r²SCAN gives SrSiTeO6 [P312] (at 600 K) a wavenumber below which vibrational modes carry 50% of the heat current of 85 cm^-1 and a wavenumber below which vibrational modes carry 90% of the heat current of 228 cm^-1.
r²SCAN gives barium indate (Ba2In2O5) [C2/m, monoclinic] (at 300 K) a wavenumber below which vibrational modes carry 50% of the heat current of 46 cm^-1 and a wavenumber below which vibrational modes carry 90% of the heat current of 212 cm^-1.
r2SCAN+rVV10 predicts that W3MoSe8 [P-6m2] (at 300 K) has a wavenumber below which vibrational modes carry 50% of the heat current of 69 cm^-1 and a wavenumber below which vibrational modes carry 90% of the heat current of 112 cm^-1.
r²SCAN gives Ag2Sc2GeO6 [C2/m, monoclinic] (at 600 K) a wavenumber below which vibrational modes carry 50% of the heat current of 77 cm^-1 and a wavenumber below which vibrational modes carry 90% of the heat current of 244 cm^-1.
r²SCAN gives palladium metaarsenate (PdAs2O6) [P-31m, trigonal] (at 300 K) a wavenumber below which vibrational modes carry 50% of the heat current of 88 cm^-1 and a wavenumber below which vibrational modes carry 90% of the heat current of 242 cm^-1.
r2SCAN+U gives Mg7NiSi4O16 [P-1, triclinic] (at 300 K) a wavenumber below which vibrational modes carry 50% of the heat current of 97 cm^-1 and a wavenumber below which vibrational modes carry 90% of the heat current of 220 cm^-1.
r²SCAN predicts that yttrium thiophosphate (YPS4) [I41/acd, tetragonal] (at 600 K) has a wavenumber below which vibrational modes carry 50% of the heat current of 33 cm^-1 and a wavenumber below which vibrational modes carry 90% of the heat current of 72 cm^-1.
r²SCAN gives BaAl2Si2O8 [C2/c] (at 600 K) a wavenumber below which vibrational modes carry 50% of the heat current of 65 cm^-1 and a wavenumber below which vibrational modes carry 90% of the heat current of 553 cm^-1.